Simulation summary

When orthorhombic Ti3NSe (space group No. 63) is calculated with r2SCAN meta-GGA, the bulk modulus K is 163 GPa.
When YMnRh2 (space group Fm-3m) is calculated with r2SCAN meta-GGA, the bulk modulus K is 135 GPa.
We ran r2SCAN meta-GGA on WRhPt4 (space group Pmmm) and found that its bulk modulus K is 286 GPa.
When NdAuGe (space group P63mc) is calculated with r2SCAN meta-GGA, the bulk modulus K is 92 GPa.
We ran r2SCAN+rVV10 on monoclinic C10H8CdN2O2S2 (space group No. 14) and found that its bulk modulus K is 20 GPa.
When trigonal ordered YPd2In0.5Al0.5 (space group No. 164) is calculated with r2SCAN meta-GGA, the bulk modulus K is 111 GPa.
We ran r2SCAN+U+rVV10 on monoclinic K2CoCl4 (space group No. 14) and found that its bulk modulus K is 19 GPa.
When cubic HfZrCoIr (space group No. 216) is calculated with r2SCAN meta-GGA, the bulk modulus K is 177 GPa.
When tetragonal VNi3Ga2 (space group No. 123) is calculated with r2SCAN meta-GGA, the bulk modulus K is 182 GPa.
We ran r2SCAN+rVV10 on tetragonal AgAuAl2Te4 (space group No. 82) and found that its bulk modulus K is 54 GPa.
When orthorhombic ScCo2GeC (space group No. 63) is calculated with r2SCAN meta-GGA, the bulk modulus K is 181 GPa.
We ran r2SCAN meta-GGA on tetragonal SrLa2Sc2O7 (space group No. 139) and found that its bulk modulus K is 148 GPa.